DFT results

According to r²SCAN, the Sr2RuTaO6 (11-1) surface (space group No. 12) has a surface energy γ of 1.3 J/m2.
At the r²SCAN level, the C15 Laves phase BaPt2 (331) surface shows a surface energy γ of 0.9 J/m2.
At the r²SCAN level, the Cu12Al3Si (100) surface (space group No. 123) shows a surface energy γ of 1.7 J/m2.
According to r²SCAN, the NaHg7 (211) surface (space group No. 225) has a surface energy γ of 0.3 J/m2.
At the r2SCAN+rVV10 level, the Rb2OsO2F4 (111) surface (space group No. 12) shows a surface energy γ of 0.3 J/m2.
At the r²SCAN level, the Fe8Ga2Si (20-1) surface (space group No. 12) shows a surface energy γ of 1.9 J/m2.
According to r²SCAN, the Hf4PdAg (001) surface (space group No. 123) has a surface energy γ of 1.5 J/m2.
According to r²SCAN, the Sc4Te3 (211) surface (space group No. 220) has a surface energy γ of 0.8 J/m2.
According to r²SCAN, the (100) surface of ThTa2O7 (space group C2/m) has a surface energy γ of 0.9 J/m2.
At the r²SCAN level, the Ti3W13 (010) surface (space group No. 38) shows a surface energy γ of 3.2 J/m2.
According to r2SCAN+rVV10, the Na3NdBr6 (11-26) surface (space group No. 148) (remark: perhaps lowered by a distortion) has a surface energy γ of 0.3 J/m2.
According to r²SCAN, the alpha-PbO2-type germanium dioxide (110) surface has a surface energy γ of 1.4 J/m2.
According to r²SCAN, the CaLa2TiO6 (10-1) surface (space group No. 14) has a surface energy γ of 1.1 J/m2.
At the r²SCAN level, the Y3Cu2Al7 (10-11) surface (space group No. 166) shows a surface energy γ of 1.4 J/m2.
At the r²SCAN level, the cobalt distannide (211) surface (space group No. 140) shows a surface energy γ of 0.8 J/m2.
At the r²SCAN level, the double perovskite Ba2TmNbO6 (210) surface shows a surface energy γ of 1.3 J/m2.
According to r²SCAN, the (201) surface of Zr3Si (space group P42/n) has a surface energy γ of 2.0 J/m2.
At the r2SCAN+rVV10 level, the Y3N2 (01-18) surface (space group No. 166) shows a surface energy γ of 1.3 J/m2.
At the r²SCAN level, the Ag2MgSiTe4 (001) surface (space group No. 121) shows a surface energy γ of 0.2 J/m2.
At the PBEsol level, the (010) surface of C49 HfSi2 (space group Cmcm) shows a surface energy γ of 1.9 J/m2.
According to r2SCAN+rVV10, the AgZnInTe3 (112) surface (space group No. 8) has a surface energy γ of 0.4 J/m2.
According to r²SCAN, the barium tellurate (110) surface (space group No. 60) has a surface energy γ of 0.7 J/m2.
At the r²SCAN level, the (01-15) surface of Y3Te2 (space group R-3m) shows a surface energy γ of 0.5 J/m2.
According to r2SCAN+rVV10, the Pb2Te3 (110) surface (space group No. 15) (remark: perhaps lowered by a distortion) has a surface energy γ of 0.4 J/m2.
At the r²SCAN level, the (10-11) surface of DyAl2Ge2 (space group P-3m1) shows a surface energy γ of 0.8 J/m2.
At the r2SCAN+rVV10 level, the PbSc2Te4 (100) surface (space group No. 12) (remark: may be polar) shows a surface energy γ of 0.6 J/m2.
According to r2SCAN+rVV10, the RbBiS2 (10-11) surface (space group No. 166) has a surface energy γ of 0.4 J/m2.
According to r²SCAN, the CsCuO (101) surface (space group No. 139) has a surface energy γ of 0.3 J/m2.
According to r2SCAN+rVV10, the (11-1) surface of C8N2F4 (space group C2) has a surface energy γ of 0.1 J/m2.
At the r²SCAN level, the Mg2Pt2Ga (013) surface (space group No. 71) shows a surface energy γ of 1.2 J/m2.
According to r²SCAN, the ScRu4Ga3 (310) surface (space group No. 229) has a surface energy γ of 2.2 J/m2.
According to r²SCAN, the SrMg4Ni (100) surface (space group No. 51) (no spin) has a surface energy γ of 0.8 J/m2.